Calculated properties

formula, space group, system, method, calculated band gap [eV], lab value
TaMoTe4, "P-6m2, hexagonal", "+2.4% biaxial strain in (0001), no Poisson relaxation", r²SCAN+rVV10, 0.00, -
MnBi2S4, -, "sheet, +0.5% biaxial strain in its plane", DFT (PBEsol), 0.79, -
cubic BaTiO3, -, ε_biax = +1.2% in the (001) plane, DFT (PBE), 1.63, "unstrained BaTiO3 (Pm-3m): band gap = 3.41 eV (thermal gap from high-temperature equilibrium conductivity (above 600 C), conductivity minimum vs PO2)"
α-Zr, -, under 4 GPa, DFT-LDA, 0.00, "Zr (hexagonal, P63/mmc) at ambient pressure: band gap = 0 eV (a metal, no gap)"
AgIn, "P-6m2, hexagonal", -, LAK, 0.00, -
MgSnSi2O7, "C2, monoclinic", +3.38% shear deformation between [001] and [010], HSE06@PBE, 5.08, -
Li2Cu2NCl, "Immm, orthorhombic", ε_biax = +1% in the (010) plane, r2SCAN meta-GGA, 2.01, -
Sn3GeSi2N8, Pm, -0.75% biaxial strain in the (001) plane, DFT (PBE), 1.01, -